Relaxed structures from a DFT study of interstitial Na at the threading edge (a-type) dislocation in AlN (P63mc)

They can include metastable forms and reference structures, such as a clean host or a free molecule. Learned potentials proposed many of the starting structures, and made any amorphous part.

The defect in the perfect supercell (Al336N336Na, charge +1), relaxed in r2SCAN:
673
Lattice="17.088 -18.8346 0 20.1949 18.8346 0 0 0 9.9566" pbc="T T T"
Al 17.115 -17.025 0.004
Al 31.043 1.81 0.004
Al 17.088 15.217 0.004
Al 32.559 -0.933 0.054
Al 35.793 -0.933 0.054
Al 34.176 1.868 0.054
N 17.094 -17.037 1.902
N 15.536 -14.346 1.889
N 18.649 -14.344 1.883
N 21.754 -14.347 1.883
N 10.872 -11.656 1.885
N 13.981 -11.658 1.886
N 17.09 -11.656 1.885
N 20.2 -11.655 1.882
N 23.305 -11.657 1.882
N 9.319 -8.967 1.883
N 12.427 -8.968 1.883
N 15.535 -8.968 1.883
N 18.643 -8.967 1.882
N 21.751 -8.966 1.882
N 24.857 -8.968 1.882
N 7.767 -6.277 1.882
N 10.874 -6.278 1.882
N 13.981 -6.278 1.882
N 17.088 -6.278 1.881
N 20.196 -6.277 1.881
N 23.303 -6.277 1.882
N 26.409 -6.278 1.883
N 29.515 -6.281 1.884
N 6.214 -3.587 1.883
N 9.321 -3.587 1.882
N 12.428 -3.588 1.881
N 15.535 -3.588 1.881
N 18.641 -3.588 1.881
N 21.748 -3.587 1.881
N 24.855 -3.587 1.883
N 27.961 -3.588 1.886
N 31.067 -3.59 1.889
N 1.557 -0.897 1.889
N 4.664 -0.896 1.884
N 7.77 -0.897 1.882
N 10.876 -0.897 1.881
N 13.982 -0.898 1.881
N 17.088 -0.898 1.881
N 20.194 -0.898 1.881
N 23.3 -0.897 1.882
N 26.406 -0.896 1.884
N 29.512 -0.898 1.889
N 32.618 -0.899 1.926
N 35.734 -0.899 1.926
N 3.116 1.798 1.883
N 6.22 1.796 1.882
N 9.324 1.794 1.881
N 12.429 1.793 1.881
N 15.534 1.792 1.88
N 18.64 1.792 1.881
N 21.745 1.793 1.881
N 24.85 1.795 1.882
N 27.954 1.797 1.883
N 31.063 1.798 1.902
N 34.176 1.799 1.926
N 7.771 4.486 1.881
N 10.876 4.483 1.881
N 13.981 4.482 1.881
N 17.087 4.482 1.881
N 20.193 4.483 1.881
N 23.298 4.484 1.881
N 26.404 4.487 1.883
N 29.508 4.49 1.884
N 32.622 4.489 1.889
N 9.323 7.175 1.881
N 12.428 7.172 1.881
N 15.534 7.171 1.881
N 18.641 7.171 1.881
N 21.747 7.173 1.882
N 24.852 7.176 1.882
N 27.958 7.179 1.883
N 10.875 9.864 1.882
N 13.98 9.86 1.882
N 17.088 9.86 1.882
N 20.195 9.861 1.882
N 23.301 9.865 1.883
N 26.407 9.868 1.882
N 15.533 12.548 1.883
N 18.642 12.548 1.883
N 21.749 12.554 1.885
N 24.855 12.557 1.883
N 17.088 15.24 1.902
N 20.197 15.245 1.889
N 23.303 15.247 1.886
Al 13.981 -15.223 2.495
Al 17.098 -15.229 2.473
Al 20.205 -15.241 2.473
Al 21.754 -12.551 2.472
Al 12.425 -12.544 2.477
Al 15.538 -12.544 2.477
Al 18.648 -12.546 2.473
Al 10.873 -9.859 2.473
Al 13.982 -9.859 2.473
Al 17.09 -9.858 2.473
Al 20.198 -9.86 2.471
Al 23.304 -9.863 2.471
Al 26.408 -9.867 2.471
Al 9.321 -7.172 2.472
Al 12.428 -7.171 2.472
Al 15.535 -7.171 2.471
Al 18.642 -7.171 2.471
Al 21.749 -7.173 2.471
Al 24.854 -7.176 2.471
Al 27.958 -7.18 2.473
Al 4.665 -4.486 2.474
Al 7.77 -4.484 2.472
Al 10.876 -4.483 2.471
Al 13.982 -4.483 2.471
Al 17.088 -4.483 2.471
Al 20.194 -4.483 2.471
Al 23.299 -4.484 2.471
Al 26.404 -4.487 2.473
Al 29.507 -4.492 2.477
Al 3.118 -1.796 2.477
Al 6.221 -1.794 2.473
Al 9.325 -1.794 2.471
Al 12.429 -1.794 2.47
Al 15.535 -1.794 2.47
Al 18.64 -1.794 2.47
Al 21.745 -1.794 2.471
Al 24.849 -1.795 2.473
Al 27.951 -1.797 2.477
Al 31.049 -1.805 2.495
Al 34.176 -1.808 2.501
Al 1.573 0.897 2.473
Al 4.673 0.898 2.473
Al 7.774 0.897 2.471
Al 10.878 0.896 2.47
Al 13.982 0.895 2.47
Al 17.087 0.895 2.47
Al 20.191 0.895 2.47
Al 23.295 0.896 2.471
Al 26.397 0.897 2.473
Al 29.496 0.897 2.473
Al 32.61 0.905 2.501
Al 35.742 0.905 2.501
Al 6.221 3.59 2.471
Al 9.325 3.587 2.471
Al 12.429 3.585 2.47
Al 15.534 3.584 2.47
Al 18.64 3.585 2.47
Al 21.744 3.586 2.471
Al 24.849 3.589 2.472
Al 27.952 3.593 2.473
Al 31.06 3.605 2.473
Al 7.771 6.279 2.471
Al 10.875 6.275 2.471
Al 13.981 6.273 2.47
Al 17.087 6.273 2.471
Al 20.194 6.274 2.471
Al 23.299 6.277 2.471
Al 26.404 6.282 2.472
Al 29.51 6.288 2.473
Al 12.425 8.963 2.471
Al 15.533 8.961 2.471
Al 18.642 8.961 2.471
Al 21.749 8.964 2.472
Al 24.855 8.969 2.472
Al 27.96 8.974 2.472
Al 13.976 11.649 2.472
Al 17.088 11.648 2.473
Al 20.199 11.649 2.473
Al 23.305 11.656 2.473
Al 26.41 11.661 2.472
Al 15.524 14.333 2.473
Al 18.651 14.334 2.473
Al 21.756 14.343 2.477
Al 20.215 17.03 2.495
N 13.981 -15.24 4.39
N 17.096 -15.228 4.369
N 20.201 -15.243 4.373
N 12.427 -12.552 4.377
N 15.536 -12.552 4.377
N 21.752 -12.553 4.371
N 18.646 -12.547 4.371
N 10.874 -9.862 4.373
N 13.981 -9.863 4.373
N 17.089 -9.862 4.372
N 20.197 -9.861 4.371
N 23.303 -9.864 4.371
N 26.408 -9.866 4.371
N 9.321 -7.173 4.371
N 12.428 -7.174 4.371
N 15.535 -7.173 4.371
N 18.642 -7.173 4.371
N 21.749 -7.173 4.37
N 24.855 -7.175 4.371
N 27.96 -7.177 4.372
N 4.662 -4.484 4.373
N 7.768 -4.484 4.371
N 10.875 -4.484 4.371
N 13.981 -4.484 4.37
N 17.088 -4.484 4.37
N 20.195 -4.484 4.37
N 23.301 -4.484 4.371
N 26.407 -4.485 4.373
N 29.513 -4.487 4.377
N 3.111 -1.794 4.377
N 6.217 -1.794 4.372
N 9.323 -1.794 4.371
N 12.429 -1.794 4.37
N 15.534 -1.795 4.37
N 18.64 -1.794 4.37
N 21.746 -1.794 4.37
N 24.852 -1.794 4.372
N 27.958 -1.794 4.377
N 31.063 -1.797 4.39
N 34.176 -1.808 4.408
N 1.573 0.895 4.369
N 4.67 0.897 4.371
N 7.772 0.896 4.37
N 10.877 0.896 4.37
N 13.982 0.895 4.37
N 17.087 0.895 4.37
N 20.192 0.895 4.37
N 23.297 0.896 4.37
N 26.399 0.896 4.371
N 29.496 0.895 4.369
N 32.61 0.905 4.408
N 35.742 0.905 4.408
N 6.218 3.589 4.371
N 9.323 3.587 4.37
N 12.428 3.586 4.37
N 15.534 3.585 4.37
N 18.64 3.586 4.37
N 21.746 3.586 4.37
N 24.852 3.588 4.371
N 27.957 3.591 4.373
N 31.062 3.606 4.369
N 7.769 6.279 4.37
N 10.874 6.276 4.37
N 13.98 6.275 4.37
N 17.088 6.275 4.37
N 20.195 6.276 4.37
N 23.301 6.277 4.371
N 26.406 6.281 4.371
N 29.511 6.287 4.372
N 12.425 8.964 4.37
N 15.533 8.964 4.371
N 18.642 8.964 4.371
N 21.75 8.965 4.371
N 24.855 8.97 4.371
N 27.961 8.974 4.371
N 13.976 11.651 4.371
N 17.088 11.653 4.373
N 20.2 11.652 4.371
N 23.303 11.659 4.372
N 26.409 11.662 4.372
N 15.523 14.335 4.369
N 18.653 14.335 4.369
N 21.751 14.348 4.377
N 20.201 17.038 4.39
Al 17.131 -17.015 4.927
Al 31.026 1.819 4.927
Al 17.088 15.198 4.927
Al 15.542 -14.338 4.968
Al 18.657 -14.333 4.961
Al 21.759 -14.344 4.961
Al 10.87 -11.651 4.963
Al 13.981 -11.651 4.964
Al 17.093 -11.65 4.962
Al 20.203 -11.65 4.961
Al 23.307 -11.656 4.96
Al 9.319 -8.964 4.961
Al 12.428 -8.964 4.962
Al 15.536 -8.963 4.961
Al 18.644 -8.963 4.961
Al 21.752 -8.964 4.96
Al 24.856 -8.968 4.96
Al 7.768 -6.276 4.961
Al 10.875 -6.276 4.96
Al 13.982 -6.275 4.96
Al 17.089 -6.276 4.96
Al 20.195 -6.276 4.96
Al 23.301 -6.277 4.96
Al 26.406 -6.28 4.961
Al 29.511 -6.286 4.962
Al 6.218 -3.588 4.962
Al 9.323 -3.587 4.96
Al 12.429 -3.587 4.96
Al 15.535 -3.587 4.96
Al 18.641 -3.587 4.96
Al 21.746 -3.587 4.96
Al 24.851 -3.588 4.961
Al 27.956 -3.591 4.964
Al 31.062 -3.599 4.968
Al 1.567 -0.896 4.968
Al 4.67 -0.896 4.962
Al 7.773 -0.897 4.96
Al 10.877 -0.897 4.96
Al 13.982 -0.898 4.959
Al 17.087 -0.898 4.959
Al 20.192 -0.898 4.96
Al 23.296 -0.897 4.96
Al 26.399 -0.897 4.962
Al 29.502 -0.896 4.968
Al 32.612 -0.902 4.971
Al 35.74 -0.902 4.971
Al 3.129 1.8 4.961
Al 6.226 1.796 4.96
Al 9.327 1.794 4.96
Al 12.43 1.792 4.959
Al 15.534 1.792 4.959
Al 18.639 1.792 4.959
Al 21.742 1.793 4.96
Al 24.844 1.795 4.96
Al 27.941 1.799 4.961
Al 34.176 1.806 4.971
Al 7.773 4.486 4.96
Al 10.877 4.482 4.96
Al 13.981 4.481 4.959
Al 17.087 4.48 4.959
Al 20.192 4.481 4.96
Al 23.296 4.484 4.96
Al 26.398 4.489 4.961
Al 29.5 4.501 4.961
Al 32.616 4.497 4.968
Al 9.323 7.174 4.96
Al 12.427 7.17 4.96
Al 15.534 7.168 4.96
Al 18.641 7.168 4.96
Al 21.747 7.171 4.96
Al 24.851 7.177 4.961
Al 27.955 7.184 4.961
Al 10.873 9.861 4.96
Al 13.978 9.854 4.96
Al 17.087 9.853 4.961
Al 20.197 9.855 4.961
Al 23.302 9.863 4.961
Al 26.407 9.869 4.961
Al 15.528 12.535 4.961
Al 18.647 12.535 4.961
Al 21.752 12.549 4.963
Al 24.857 12.556 4.962
Al 20.201 15.236 4.968
Al 23.308 15.245 4.964
N 17.186 -16.984 6.827
N 30.971 1.851 6.827
N 17.088 15.135 6.827
N 15.541 -14.351 6.871
N 18.663 -14.329 6.861
N 21.76 -14.344 6.86
N 10.871 -11.656 6.863
N 13.981 -11.659 6.864
N 17.091 -11.656 6.863
N 23.307 -11.656 6.86
N 20.204 -11.65 6.86
N 9.319 -8.966 6.861
N 12.428 -8.968 6.861
N 15.535 -8.968 6.861
N 18.643 -8.966 6.86
N 21.752 -8.965 6.86
N 24.858 -8.967 6.86
N 7.767 -6.277 6.861
N 10.874 -6.278 6.86
N 13.981 -6.278 6.86
N 17.088 -6.278 6.86
N 20.196 -6.277 6.86
N 23.303 -6.277 6.86
N 26.409 -6.278 6.861
N 29.515 -6.282 6.862
N 6.214 -3.587 6.861
N 9.321 -3.588 6.86
N 12.428 -3.588 6.859
N 15.535 -3.588 6.859
N 18.641 -3.588 6.859
N 21.748 -3.587 6.86
N 24.855 -3.587 6.861
N 27.963 -3.587 6.864
N 31.074 -3.592 6.871
N 1.555 -0.889 6.871
N 4.664 -0.895 6.863
N 7.77 -0.897 6.86
N 10.876 -0.898 6.859
N 13.982 -0.898 6.859
N 17.087 -0.898 6.859
N 20.193 -0.898 6.859
N 23.299 -0.897 6.86
N 26.405 -0.896 6.863
N 29.514 -0.89 6.871
N 32.632 -0.891 6.882
N 35.72 -0.891 6.882
N 3.136 1.802 6.861
N 6.226 1.796 6.86
N 9.326 1.794 6.859
N 12.43 1.792 6.859
N 15.534 1.792 6.859
N 18.64 1.792 6.859
N 21.743 1.793 6.859
N 24.843 1.796 6.86
N 27.933 1.802 6.861
N 34.176 1.784 6.882
N 7.773 4.486 6.86
N 10.876 4.483 6.859
N 13.981 4.481 6.859
N 17.087 4.481 6.859
N 20.192 4.482 6.859
N 23.297 4.485 6.86
N 26.398 4.49 6.86
N 29.494 4.506 6.861
N 32.616 4.483 6.871
N 9.323 7.175 6.86
N 12.427 7.17 6.859
N 15.534 7.169 6.859
N 18.641 7.169 6.859
N 21.747 7.171 6.86
N 24.851 7.177 6.86
N 27.954 7.184 6.861
N 10.874 9.864 6.86
N 13.978 9.854 6.86
N 17.088 9.853 6.86
N 20.197 9.855 6.86
N 23.3 9.865 6.861
N 26.405 9.87 6.861
N 15.527 12.528 6.861
N 18.648 12.528 6.861
N 21.748 12.553 6.863
N 24.854 12.558 6.861
N 20.19 15.243 6.871
N 23.301 15.248 6.864
Al 21.756 -12.549 7.45
Al 23.304 -9.863 7.449
Al 26.408 -9.867 7.449
Al 9.321 -7.171 7.45
Al 12.428 -7.171 7.45
Al 15.535 -7.171 7.45
Al 18.642 -7.171 7.449
Al 21.749 -7.171 7.449
Al 24.854 -7.175 7.45
Al 10.876 -4.483 7.449
Al 13.982 -4.483 7.449
Al 17.088 -4.483 7.449
Al 20.194 -4.483 7.449
Al 23.299 -4.484 7.45
Al 34.176 -1.98 7.356
Al 9.325 -1.794 7.449
Al 12.43 -1.794 7.449
Al 15.535 -1.794 7.449
Al 18.64 -1.794 7.449
Al 21.744 -1.794 7.449
Al 7.778 0.897 7.45
Al 10.879 0.896 7.449
Al 13.982 0.895 7.448
Al 17.087 0.895 7.448
Al 20.19 0.895 7.449
Al 23.292 0.896 7.45
Al 32.461 0.991 7.355
Al 35.891 0.991 7.356
Al 6.224 3.591 7.45
Al 9.326 3.587 7.449
Al 12.429 3.585 7.449
Al 15.534 3.584 7.448
Al 18.639 3.584 7.449
Al 21.743 3.586 7.449
Al 24.845 3.589 7.45
Al 7.771 6.279 7.449
Al 10.875 6.275 7.449
Al 13.98 6.272 7.449
Al 17.087 6.272 7.449
Al 20.194 6.273 7.449
Al 23.299 6.277 7.45
Al 12.424 8.96 7.45
Al 15.532 8.958 7.449
Al 18.642 8.958 7.45
Al 24.854 8.97 7.45
Al 13.981 -15.233 7.462
Al 17.121 -15.201 7.458
Al 20.214 -15.236 7.451
Al 12.425 -12.544 7.454
Al 15.538 -12.544 7.454
Al 18.654 -12.536 7.452
Al 10.873 -9.858 7.451
Al 13.982 -9.859 7.452
Al 17.09 -9.858 7.451
Al 20.2 -9.857 7.45
Al 27.958 -7.18 7.451
Al 4.665 -4.485 7.452
Al 7.77 -4.484 7.45
Al 26.404 -4.487 7.451
Al 29.507 -4.493 7.454
Al 3.118 -1.796 7.454
Al 6.221 -1.794 7.451
Al 24.848 -1.795 7.451
Al 27.951 -1.797 7.454
Al 31.058 -1.8 7.462
Al 1.609 0.904 7.458
Al 4.684 0.899 7.452
Al 26.386 0.898 7.452
Al 29.46 0.903 7.458
Al 27.944 3.598 7.451
Al 31.037 3.633 7.458
Al 26.402 6.284 7.45
Al 29.504 6.298 7.452
Al 21.751 8.961 7.45
Al 27.958 8.977 7.451
Al 13.971 11.639 7.452
Al 17.087 11.638 7.45
Al 20.204 11.64 7.452
Al 23.305 11.656 7.451
Al 26.41 11.662 7.45
Al 15.512 14.3 7.458
Al 18.664 14.3 7.458
Al 21.756 14.343 7.454
Al 20.206 17.035 7.462
Na 34.176 0.001 8.325
N 21.751 -12.553 9.35
N 20.197 -9.861 9.35
N 23.303 -9.864 9.349
N 26.408 -9.867 9.349
N 9.321 -7.173 9.35
N 12.428 -7.173 9.35
N 15.535 -7.173 9.349
N 18.642 -7.173 9.349
N 21.749 -7.173 9.349
N 24.855 -7.175 9.349
N 7.769 -4.484 9.35
N 10.875 -4.484 9.349
N 13.981 -4.484 9.349
N 17.088 -4.484 9.348
N 20.194 -4.484 9.349
N 23.301 -4.484 9.349
N 9.323 -1.794 9.349
N 12.429 -1.794 9.348
N 15.535 -1.794 9.348
N 18.64 -1.794 9.348
N 21.746 -1.794 9.349
N 7.772 0.896 9.349
N 10.876 0.896 9.348
N 13.982 0.895 9.348
N 17.087 0.895 9.348
N 20.193 0.896 9.348
N 23.297 0.896 9.349
N 6.218 3.589 9.349
N 9.323 3.587 9.348
N 12.428 3.586 9.348
N 15.534 3.585 9.348
N 18.64 3.586 9.348
N 21.746 3.586 9.349
N 24.852 3.588 9.35
N 7.769 6.279 9.349
N 10.874 6.276 9.348
N 13.98 6.275 9.348
N 17.088 6.275 9.348
N 20.195 6.276 9.349
N 23.301 6.277 9.349
N 26.406 6.281 9.35
N 12.425 8.965 9.349
N 15.533 8.964 9.349
N 18.642 8.964 9.349
N 21.75 8.966 9.35
N 24.855 8.97 9.35
N 13.981 -15.223 9.364
N 17.096 -15.238 9.356
N 20.201 -15.243 9.35
N 12.425 -12.548 9.353
N 15.537 -12.547 9.353
N 18.646 -12.549 9.351
N 10.873 -9.861 9.351
N 13.981 -9.862 9.351
N 17.09 -9.861 9.35
N 27.96 -7.178 9.35
N 4.662 -4.484 9.351
N 26.407 -4.485 9.351
N 29.51 -4.491 9.353
N 3.115 -1.795 9.353
N 6.218 -1.794 9.35
N 24.851 -1.795 9.35
N 27.954 -1.795 9.353
N 31.049 -1.805 9.364
N 34.176 -1.828 9.358
N 1.565 0.901 9.356
N 4.669 0.897 9.351
N 26.401 0.897 9.351
N 29.505 0.9 9.356
N 32.593 0.915 9.358
N 35.76 0.915 9.358
N 27.956 3.591 9.35
N 31.061 3.596 9.356
N 29.512 6.286 9.352
N 27.961 8.973 9.35
N 13.977 11.652 9.351
N 17.088 11.652 9.35
N 20.199 11.653 9.352
N 23.304 11.658 9.351
N 26.409 11.661 9.35
N 15.532 14.339 9.356
N 18.644 14.34 9.356
N 21.754 14.345 9.353
N 20.215 17.03 9.364
Al 15.545 -14.329 9.947
Al 18.657 -14.337 9.942
Al 21.759 -14.344 9.94
Al 20.203 -11.651 9.94
Al 23.307 -11.656 9.939
Al 10.869 -11.649 9.942
Al 13.981 -11.65 9.943
Al 17.094 -11.648 9.941
Al 9.319 -8.963 9.94
Al 12.427 -8.963 9.94
Al 15.536 -8.963 9.94
Al 18.644 -8.963 9.939
Al 21.751 -8.965 9.939
Al 24.856 -8.969 9.939
Al 7.768 -6.276 9.939
Al 10.875 -6.276 9.939
Al 13.982 -6.275 9.939
Al 17.089 -6.275 9.938
Al 20.195 -6.276 9.938
Al 23.301 -6.277 9.939
Al 26.406 -6.281 9.94
Al 29.51 -6.288 9.941
Al 6.219 -3.588 9.94
Al 9.324 -3.587 9.939
Al 12.429 -3.587 9.938
Al 15.535 -3.587 9.938
Al 18.641 -3.587 9.938
Al 21.746 -3.587 9.938
Al 24.851 -3.589 9.94
Al 27.954 -3.592 9.943
Al 31.057 -3.607 9.947
Al 1.576 -0.897 9.947
Al 4.672 -0.896 9.941
Al 7.774 -0.897 9.939
Al 10.877 -0.897 9.938
Al 13.982 -0.897 9.938
Al 17.087 -0.898 9.938
Al 20.192 -0.898 9.938
Al 23.296 -0.897 9.939
Al 26.397 -0.897 9.941
Al 29.493 -0.898 9.947
Al 3.126 1.801 9.942
Al 6.225 1.796 9.94
Al 9.326 1.794 9.938
Al 12.43 1.792 9.938
Al 15.534 1.792 9.938
Al 18.639 1.792 9.938
Al 21.743 1.793 9.938
Al 24.845 1.795 9.94
Al 27.944 1.801 9.943
Al 7.773 4.486 9.939
Al 10.877 4.482 9.938
Al 13.981 4.481 9.938
Al 17.087 4.481 9.938
Al 20.192 4.481 9.938
Al 23.296 4.484 9.939
Al 26.399 4.489 9.94
Al 29.5 4.497 9.943
Al 32.612 4.505 9.947
Al 9.323 7.174 9.938
Al 12.427 7.17 9.938
Al 15.534 7.168 9.938
Al 18.641 7.168 9.939
Al 21.747 7.171 9.939
Al 24.851 7.176 9.939
Al 27.955 7.183 9.94
Al 10.873 9.861 9.939
Al 13.978 9.855 9.94
Al 17.087 9.854 9.94
Al 20.196 9.856 9.94
Al 23.302 9.863 9.94
Al 26.407 9.869 9.94
Al 15.531 12.537 9.942
Al 18.644 12.537 9.942
Al 21.753 12.548 9.942
Al 24.858 12.556 9.94
Al 20.207 15.229 9.947
Al 23.309 15.244 9.943
